First-principles data

K₆Na₆BiP₃ (Cm, no. 8)
functional: EV93
electron effective mass: 0.12 m_0

NiAg₄ (Immm, no. 71), on the lattice of AuAg4
functional: GGA-PBEsol
D(E) averaged from about 0.2 eV below to about 0.2 eV above E_F: 0.607 states/eV per atom
G_VRH: 24.16 GPa
Hill-averaged Young's modulus: 65.97 GPa
VRH Poisson's ratio: 0.365
longitudinal wave speed c_L in a polycrystal: 3.414 km s⁻¹
isotropic aggregate V_S: 1.575 km s⁻¹

ferroelectric LiNbO₃, +6.75% shear strain between [0001] and [11-20]
functional: HSE06 hybrid DFT
calculated band gap: 5.0 eV
experiment: unstrained LiNbO3 (R3c): band gap 3.9 eV

Au₂Cu₇Sn₃ (P3m1, no. 156)
functional: DFT-LDA
D(E) averaged from about 0.4 eV below to about 0.4 eV above E_F: 0.335 states/eV per atom

Sn₅Ge₁₀Pb (P3m1, no. 156), -2% biaxial strain in the (0001) plane
functional: PET-OMat-S (machine-learned potential)
atomic volume: 28 Å³/atom

Ga₆TeSe₂S₃ (P3m1, no. 156)
functional: MACE-MPA-0+D3(BJ) (machine-learned potential)
atomic volume: 24 Å³/atom

MnFe₄Co₃ (Pmm2, no. 25)
functional: GGA-PBEsol
remark: doubtful
density: 9.334 g/cc
mean nearest-neighbour (NN) spacing: 2.388 Å
lattice parameter along the a axis: 2.428 Å
unit-cell edge length b: 7.888 Å
lattice parameter c: 4.227 Å
Co-site bond length averaged over the 12 nearest neighbours: 2.434 Å

BaCu2O4 (I41/a)
functional: MACE-MPA-0 (machine-learned potential)
stiffness matrix element C44: 29.21 GPa
VRH Poisson's ratio: 0.353
longitudinal wave speed c_L in a polycrystal: 4.852 km s⁻¹
isotropic aggregate V_S: 2.314 km s⁻¹
elastic-constant Debye temperature T_D: 322.0 K